First-principles data

B3LYP-D4/C-PCM gives the first intermediate in the wet etching of silicon nitride by H2PO4⁻(aq), modeled as Si-N bond breaking in the SiF3-NHSiH3 cluster (3 further explicit waters, etchant at 1 mol/L, associative path; at this point: adduct) a Si-N bond distance (bond to the leaving group) of 1.714 Å, a new Si–O bond length of 1.695 Å and an entering group–reaction centre–leaving group bond angle of 122 degrees.

HSE06 hybrid DFT predicts that a zirconium-site vacancy (VZr) in HZO [Pc] (polar orthorhombic phase, Hf and Zr in alternate (001) planes, charge -1, spin 1/2, about C1 symmetry, nucleus: O with 2 Hf at 2.15 to 2.22 Å and 2 Zr at 2.16 to 2.32 Å, 2.48 Å from the atom with the most spin) (remark: the state is in doubt) has a smallest-magnitude principal value of the ¹⁷O hyperfine tensor of 3.05 MHz, a ¹⁷O HFC principal value Aii (second largest in magnitude) of 3.18 MHz, a ¹⁷O principal hyperfine coupling constant (largest in magnitude) of -8.65 MHz and a core-polarisation term of the isotropic ¹⁷O HFCC of 2.90 MHz.

r²SCAN ΔSCF predicts that an antimony–germanium defect pair (SbSi–GeSi) in silicon-I (charge +1, atom: Si with 3 Si at 2.34 to 2.35 Å and 1 Sb at 2.55 Å, 2.6 Å from the defect) (remark: such values missed their lab check; one k-point can split like atoms by about 0.3 eV; the frozen core may make Si's shifts 10 to 20% too large) has a binding-energy shift of the Si 2p photoemission peak from its position in the defect-free material of 0.58 eV, a Si 2p BE shift due to initial-state effects, relative to the perfect lattice of 0.62 eV and a final-state contribution to the Si 2p core-level shift relative to the perfect crystal of -0.04 eV.

r2SCAN meta-GGA gives wurtzite Al0.75Sc0.25N with La on 8.33% of the cation sites ((0001) film at -3% biaxial strain, one quasi-random Al32Sc12La4N48 cell, lowest unconstrained path found for polarization reversal in 48 formula units) (remark: not checked against measurements) a ferroelectric switching barrier of 54.5 meV per formula unit.

r2SCAN meta-GGA predicts that vacancy-assisted gold migration in molybdenum disilicide [I4/mmm] (Mo sublattice, paired with V_Mo, rich limits at the elemental references or the onset of spontaneous vacancy formation, other compounds not considered) (remark: this method missed its lab check; may not be converged with the cell's size; an upper bound; diffusion in real samples may be far faster) has an Ea for diffusion, equilibrium cv, Mo-rich of 9.79 eV and an Ea for diffusion, equilibrium cv, Si-rich of 8.37 eV.

transition-state theory on PBEsol with r²SCAN+rVV10's prefactor predicts that an isolated Mo adatom on Mo(110) with 0.25 ML of Zn substituted into the surface layer (remark: not checked against measurements; the added element's arrangement is assumed) has an adatom hop rate per path along the easy diffusion direction at 25 °C of 1.8e-12 s⁻¹, an adatom hop rate per path along the easy diffusion direction at 100 °C of 1.4e-07 s⁻¹, an adatom hop rate per path along the easy diffusion direction at 250 °C of 0.051 s⁻¹ and an adatom hop rate per path along the easy diffusion direction at 400 °C of 62 s⁻¹.

harmonic transition-state theory on RPBE//rev-vdW-DF2 gives cleavage of iodine from surface-bound SiI3, with SiI2 and I both staying adsorbed, on TaSi2(10-12) terminated by silicon a log10(kf/s⁻¹) at 200 °C of 11.5, a log10(kf/s⁻¹) at 300 °C of 11.7 and a log10(kf/s⁻¹) at 400 °C of 11.8.

r²SCAN+rVV10 predicts that Si0.5Ge0.5(100), with OH on each dimer's Si and H on its Ge, on alternate sides of the row, after replacing 2.4 OH per nm² by Cl (1.23 nm² cell) (remark: one random arrangement of the alloy) has a total number of ruptured back bonds in the cell of 0.0.

r2SCAN meta-GGA gives a substitutional H on an O site in amorphous indium zinc oxide (In/Zn = 1/2) (charge state +1, H bonded to Zn (1.68 Å) and In (1.96 Å), closest O 2.87 Å away from H) (remark: a learned potential made the glass; this method's wavenumbers just missed their lab check) a highest harmonic wavenumber of H of 1348 cm-1 and a net Bader charge of H of -0.46 e.

transition-state theory on HSE06-D3(BJ)//r²SCAN+rVV10 with a ωB97M-V cluster correction predicts that the etch step (*O)SiF3 + PF5(g) → *OPF4 + SiF4(g) (PF5 breaking the last Si-O back bond; once the site has reacted with 2 HF) on amorphous SiO2 slab terminated with OH at an areal density of 4.1 nm⁻² (Si site with initial Si-F bond lengths of 1.56, 1.57 and 1.57 Å and Si-O of 1.60 Å, cleavage of the 1.60 Å bond, 1.45 nm² surface cell) (remark: r2SCAN+rVV10 missed its lab check on barriers; one patch of a glass that a learned potential made; one site of one small amorphous model; the surface is metastable, as it has a lower form) has a log10 of the reaction rate per free site in s⁻¹ from the gas phase at 1 Torr and 25 °C of -16.8, a log10 of the reaction rate per free site in s⁻¹ from the gas phase at 1 Torr and 250 °C of -9.8, a log10 of the reaction rate per free site in s⁻¹ from the gas phase at 1 Torr and 600 °C of -6.0, a common logarithm of the rate coefficient in s⁻¹ for crossing the barrier from the adsorbed state at 25 °C of -10.4, a common logarithm of the rate coefficient in s⁻¹ for crossing the barrier from the adsorbed state at 250 °C of -1.3 and a common logarithm of the rate coefficient in s⁻¹ for crossing the barrier from the adsorbed state at 600 °C of 3.5.

PBEsol on r²SCAN geometries predicts that nitrogen-site silicon (SiN) in tungsten mononitride [Pm-3m] (remark: not checked against measurements) has a Si impurity formation energy, referenced to bulk Si and N2 of 2.57 eV.

r2SCAN meta-GGA gives a Ga atom (neighbours O at 1.94, 1.94, 1.98, 1.98 and 2.00 Å; nearest metal Ga at 2.91 Å; 2.5 Å from the defect) at an O vacancy (charge +2; the missing O was bonded to 3 Ga; nearest metals Ga at 2.0 Å, Ga at 2.1 Å, Ga at 2.5 Å, In at 3.0 Å and Ga at 3.3 Å) in amorphous InGaO_x (In/Ga = 1/5) (remark: such values missed their lab check; a learned potential made the glass) a gallium-71 quadrupolar coupling C_Q of 23.6 MHz and an EFG asymmetry parameter η of 0.04.

r²SCAN with HSE06 band edges gives germanium-site manganese (MnGe) in GeSi3 [P-4m2] (ordered alloy) (remark: this method missed its lab check on levels) a ZPL position for hole capture by a center of charge -1 of 0.69 eV, a lattice reorganization energy λ (h⁺ capture, initial q = -1) of 0.10 eV, an average vibrational quantum for hole capture by a center of charge -1 of 28 meV, a Huang–Rhys factor (lower bound) for hole capture in the -1 charge state of 3.5, a crossing-point barrier for nonradiative multiphonon hole capture by the center in charge state -1 of 0.91 eV and a full width at half maximum of the emission band at room temperature for hole capture at charge -1 of 0.17 eV.

LAK + Boltzmann transport with a constant mean free path predicts that Pd5TlAs [P4/mmm] (r2SCAN-relaxed structure) (remark: the same calculation in r2SCAN missed its lab check; a component's sign depends on the scattering that is assumed) has an ordinary low-field Hall coefficient RH for B ∥ a at 295 K (negative for electrons) of 0.057 ×10⁻¹⁰ m³/C, an ordinary weak-field Hall coefficient at 295 K with the field along the c axis (negative for electron-like carriers) of 6.85 ×10⁻¹⁰ m³/C and a low-field ordinary Hall constant at 295 K, averaged over field directions (positive if hole-like) of 2.32 ×10⁻¹⁰ m³/C.

optB88-vdW//rev-vdW-DF2 predicts that niobium tetraiodide [Cmc21] (remark: not checked against measurements) has a ΔHf(298 K) from Nb(s) and I2(g, 1 bar), harmonic approximation of -0.852 eV/atom.

RPBE//rev-vdW-DF2 gives cleavage of fluorine from surface-bound CH3F, with CH3 and F both staying adsorbed, on RuAl(100) terminated by aluminum (remark: a structure isn't fully relaxed) an activation barrier relative to the adsorbed reactant of 0.35 eV and an ETS relative to the gas-phase reactant of 0.39 eV.